With r2SCAN meta-GGA, we obtain for Sc<sub>4</sub>Ni<sub>2</sub>PtZn (R-3m) an absorption of a small sphere in water (400 to 700 nm) of 22 μm²/μm³ and an absorption of a small sphere in water (700 to 1350 nm) of 8.3 μm²/μm³. Calculations on Pt<sub>8</sub>Cu<sub>2</sub>Ga (C2/m) with r2SCAN meta-GGA yield an absorption of a small sphere in water (400 to 700 nm) of 13 μm²/μm³ and an absorption of a small sphere in water (700 to 1350 nm) of 2.8 μm²/μm³. Calculations on Ca<sub>4</sub>Al<sub>3</sub>Sn (Pmm2) with r2SCAN meta-GGA yield an absorption of a small sphere in water (400 to 700 nm) of 22 μm²/μm³ and an absorption of a small sphere in water (700 to 1350 nm) of 7.0 μm²/μm³. With r2SCAN+rVV10, we obtain for La<sub>5</sub>BiS<sub>4</sub> (C2/m) an absorption of a small sphere in water (400 to 700 nm) of 20 μm²/μm³ and an absorption of a small sphere in water (700 to 1350 nm) of 22 μm²/μm³. With r2SCAN meta-GGA, we obtain for Ti2GaN (P63/mmc) an absorption of a small sphere in water (400 to 700 nm) of 14 μm²/μm³ and an absorption of a small sphere in water (700 to 1350 nm) of 5.1 μm²/μm³. Calculations on Cr<sub>4</sub>InGeC<sub>2</sub> (P-6m2) with r2SCAN meta-GGA yield an absorption of a small sphere in water (400 to 700 nm) of 12 μm²/μm³ and an absorption of a small sphere in water (700 to 1350 nm) of 4.2 μm²/μm³. With r2SCAN+rVV10, we obtain for Ba2Sr4Sb3O2 (I4/mmm) an absorption of a small sphere in water (400 to 700 nm) of 5.8 μm²/μm³ and an absorption of a small sphere in water (700 to 1350 nm) of 7.3 μm²/μm³. With r2SCAN meta-GGA, we obtain for Sr<sub>2</sub>Ni<sub>2</sub>Zn<sub>15</sub> (R-3m) an absorption of a small sphere in water (400 to 700 nm) of 15 μm²/μm³ and an absorption of a small sphere in water (700 to 1350 nm) of 3.5 μm²/μm³. With r2SCAN meta-GGA, we obtain for Sr<sub>4</sub>Pt<sub>9</sub>Al<sub>13</sub> (P-6m2) an absorption of a small sphere in water (400 to 700 nm) of 27 μm²/μm³ and an absorption of a small sphere in water (700 to 1350 nm) of 4.0 μm²/μm³. With r2SCAN meta-GGA, we obtain for YScAg<sub>2</sub>Ge<sub>2</sub> (P3m1) an absorption of a small sphere in water (400 to 700 nm) of 12 μm²/μm³ and an absorption of a small sphere in water (700 to 1350 nm) of 2.4 μm²/μm³. Calculations on LaAg2Al2 (P4/nmm) with r2SCAN meta-GGA yield an absorption of a small sphere in water (400 to 700 nm) of 26 μm²/μm³ and an absorption of a small sphere in water (700 to 1350 nm) of 6.8 μm²/μm³. With r2SCAN meta-GGA, we obtain for CuAu (Pm-3m) an absorption of a small sphere in water (400 to 700 nm) of 32 μm²/μm³ and an absorption of a small sphere in water (700 to 1350 nm) of 1.2 μm²/μm³. With r2SCAN+rVV10, we obtain for AgSbTe (C2/m) an absorption of a small sphere in water (400 to 700 nm) of 12 μm²/μm³ and an absorption of a small sphere in water (700 to 1350 nm) of 4.1 μm²/μm³. With r2SCAN meta-GGA, we obtain for Sc3Pd2Zn (P4/mmm) an absorption of a small sphere in water (400 to 700 nm) of 28 μm²/μm³ and an absorption of a small sphere in water (700 to 1350 nm) of 6.8 μm²/μm³. With r2SCAN meta-GGA, we obtain for Fr<sub>4</sub>Pa<sub>3</sub>O<sub>10</sub> (I4/mmm) an absorption of a small sphere in water (400 to 700 nm) of 1.2 μm²/μm³ and an absorption of a small sphere in water (700 to 1350 nm) of 3.8 μm²/μm³. With r2SCAN meta-GGA, we obtain for Ag<sub>5</sub>Zn<sub>2</sub>Ga<sub>2</sub> (P-1) an absorption of a small sphere in water (400 to 700 nm) of 11 μm²/μm³ and an absorption of a small sphere in water (700 to 1350 nm) of 2.2 μm²/μm³. Calculations on Ni<sub>4</sub>GaGe<sub>3</sub> (Pmc2<sub>1</sub>) with r2SCAN meta-GGA yield an absorption of a small sphere in water (400 to 700 nm) of 18 μm²/μm³ and an absorption of a small sphere in water (700 to 1350 nm) of 5.2 μm²/μm³. With r2SCAN meta-GGA, we obtain for MnNiPdPt (Pmmm) an absorption of a small sphere in water (400 to 700 nm) of 12 μm²/μm³ and an absorption of a small sphere in water (700 to 1350 nm) of 5.3 μm²/μm³. Calculations on Hf<sub>4</sub>NiP (P4/mcc) with r2SCAN meta-GGA yield an absorption of a small sphere in water (400 to 700 nm) of 15 μm²/μm³ and an absorption of a small sphere in water (700 to 1350 nm) of 5.3 μm²/μm³. Calculations on Ni<sub>2</sub>AuAl<sub>2</sub> (P4/mbm) with r2SCAN meta-GGA yield an absorption of a small sphere in water (400 to 700 nm) of 13 μm²/μm³ and an absorption of a small sphere in water (700 to 1350 nm) of 7.3 μm²/μm³. With r2SCAN meta-GGA, we obtain for LaPt2O4 (I41/a) an absorption of a small sphere in water (400 to 700 nm) of 4.8 μm²/μm³ and an absorption of a small sphere in water (700 to 1350 nm) of 23 μm²/μm³. Calculations on La<sub>8</sub>InAl<sub>2</sub> (Immm) with r2SCAN meta-GGA yield an absorption of a small sphere in water (400 to 700 nm) of 16 μm²/μm³ and an absorption of a small sphere in water (700 to 1350 nm) of 3.8 μm²/μm³. With r2SCAN meta-GGA, we obtain for Nb<sub>2</sub>W<sub>3</sub>Mo (Cmmm) an absorption of a small sphere in water (400 to 700 nm) of 11 μm²/μm³ and an absorption of a small sphere in water (700 to 1350 nm) of 4.1 μm²/μm³. With r2SCAN meta-GGA, we obtain for Ca<sub>4</sub>RhN (C2/c) an absorption of a small sphere in water (400 to 700 nm) of 26 μm²/μm³ and an absorption of a small sphere in water (700 to 1350 nm) of 12 μm²/μm³.